First-principles data

crystal	space group	system	theory	remark	formation energy [eV]
Ga4Al3As7	No. 8	neutral missing aluminum atom (site 1 of 3), 28-atom cell, from the pure elements	DFT (PBEsol)	doubtful: it includes the strain energy of another functional's geometry	3.12
cubic titanium(II) hydride	-	neutral missing titanium atom, 48-atom cell, Ti-rich	DFT (PBEsol)	-	2.51